Calculated properties

HSE06 + SOC run on silver copper sulfide (Cmcm), n-type conduction finished: absolute Seebeck coefficient S(T = 300 K) at doping level N = 1e+18 cm⁻³ = -458 μV K⁻¹, absolute Seebeck coefficient S(T = 300 K) at doping level N = 1e+19 cm⁻³ = -262 μV K⁻¹, absolute Seebeck coefficient S(T = 300 K) at doping level N = 1e+20 cm⁻³ = -113 μV K⁻¹, absolute Seebeck coefficient S(T = 300 K) at doping level N = 1e+21 cm⁻³ = -54 μV K⁻¹
HSE06 + SOC run on chalcopyrite silver aluminum telluride, hole carriers finished: absolute Seebeck coefficient S(T = 300 K) at doping level N = 1e+18 cm⁻³ = 408 μV K⁻¹, absolute Seebeck coefficient S(T = 300 K) at doping level N = 1e+19 cm⁻³ = 226 μV K⁻¹, absolute Seebeck coefficient S(T = 300 K) at doping level N = 1e+20 cm⁻³ = 107 μV K⁻¹, absolute Seebeck coefficient S(T = 300 K) at doping level N = 1e+21 cm⁻³ = 40 μV K⁻¹
HSE06 + SOC run on Ba2GeP2 (P21/c), holes finished: absolute Seebeck coefficient S(T = 300 K) at doping level N = 1e+18 cm⁻³ = 539 μV K⁻¹, absolute Seebeck coefficient S(T = 300 K) at doping level N = 1e+19 cm⁻³ = 345 μV K⁻¹, absolute Seebeck coefficient S(T = 300 K) at doping level N = 1e+20 cm⁻³ = 173 μV K⁻¹, absolute Seebeck coefficient S(T = 300 K) at doping level N = 1e+21 cm⁻³ = 65 μV K⁻¹
HSE06 + SOC run on Cu₇BaK₃S₆ (C2/m), hole carriers finished: absolute Seebeck coefficient S(T = 300 K) at doping level N = 1e+18 cm⁻³ = 542 μV K⁻¹, absolute Seebeck coefficient S(T = 300 K) at doping level N = 1e+19 cm⁻³ = 347 μV K⁻¹, absolute Seebeck coefficient S(T = 300 K) at doping level N = 1e+20 cm⁻³ = 174 μV K⁻¹, absolute Seebeck coefficient S(T = 300 K) at doping level N = 1e+21 cm⁻³ = 45 μV K⁻¹